First-principles data

| Crystal | Symmetry | Case | Method | Result |
|---|---|---|---|---|
| LiBSiO4 | I-4 | Zn substituting for B, 1 in 5 | r2SCAN+rVV10 | calculated maximum gap around the Fermi energy 6.055 eV; calculated E_gap (HOMO-LUMO) 0.000 eV |
| H₃OCl | - | nanosheet | PBE | electron affinity (EA) 2.04 eV |